Calculated properties

| compound | space group | system | functional | result |
|---|---|---|---|---|
| BaCaAs<sub>2</sub> | P-6m2 | under uniaxial strain of -2% in the [1-100] direction | PBEsol | strain energy 2.169 meV per atom; uniaxial tensile stress (negative in compression) -1.092 GPa |
| ZrTiO<sub>4</sub> | C2 | (001)-plane biaxial strain: -3% | MS-PBEl | strain energy 17.08 meV per atom; average in-plane stress (σ<sub>xx</sub> + σ<sub>yy</sub>)/2 (tensile > 0) -7.387 GPa |